r2SCAN+U gives trigonal rubidium chromium vanadium oxide (Rb<sub>3</sub>CrV<sub>2</sub>O<sub>8</sub>) in P-3m1, #164 a mean atomic volume of 15.6 Å³/atom. DFT-r2SCAN gives La2CuGe3 in Fmmm a C<sub>11</sub> of 167 GPa, a C<sub>12</sub> of 49.4 GPa, a C<sub>13</sub> of 47.1 GPa, a C<sub>22</sub> of 126 GPa, a C<sub>23</sub> of 45.7 GPa and a C<sub>33</sub> of 177 GPa.